With HSE06 hybrid DFT, we obtain for La₂B₈O₁₅ (P2/c) a theoretical energy gap of 7.12 eV.